Calculations on Pd2Ga2Al (space group P-3m1, no. 164) with rev-vdW-DF2 (remark: doubtful: it includes the strain energy of another functional's geometry) yield a ΔH_f of -0.59 eV/atom. With PET-MAD-S 1.6 (machine-learned potential), we obtain for ordered Hf0.5Ti1.5Al (space group P-3m1, no. 164) a ΔH_f of -0.36 eV/atom. With r2SCAN+D3(BJ)-ATM, we obtain for ZrPd7As2 (space group I4/mmm) a ΔH_f of -0.58 eV/atom. Calculations on HfTiIr4Ga2 (space group Cmmm, no. 65) with r2SCAN+SOC yield a ΔH_f of -0.85 eV/atom.